Simulation summary

orthorhombic GeSc2SeTe3 (100) surface (Imm2, orthorhombic), t_film = 8.7 Å | rev-vdW-DF2 (remark: doubtful: it includes the strain energy of another functional's geometry) | γ_surf 0.38 J/m2